Simulation summary

[HSE06 on r²SCAN geometries] Si (Fd-3m) with Sb on 1.85% of the Si sites (9.2×10²⁰ cm⁻³), periodic array of neutral dopants, at the undoped r2SCAN lattice, no spin-orbit coupling (remark: not checked against measurements): scattering potential of the dopant for conduction electrons (product of cell volume and r.m.s. matrix element, wave vector change 1.09 Å⁻¹, 0.14 eV from the band edge) = 27 eV Å³
[HSE06 on r²SCAN geometries] 3C-SiC:P (F-43m, 1.56% of C sites, [P] = 7.6×10²⁰ cm⁻³), periodic array of neutral dopants, at the undoped r2SCAN lattice, no spin-orbit coupling (remark: not checked against measurements): scattering potential of the dopant for conduction electrons (product of cell volume and r.m.s. matrix element, wave vector change 1.44 Å⁻¹, 0.00 eV from the band edge) = 81 eV Å³